{"formula": "Ga-doped Cu Σ5 (310)[001] symmetric tilt grain boundary (fcc)", "case": "substituting for Cu 2.1 Å from the boundary plane, one solute atom per 0.81 nm²", "xc": "r2SCAN meta-GGA", "remark": "this method missed its lab check", "E_seg relative to a substitutional site in bulk Cu (negative if bound) [eV]": -0.06}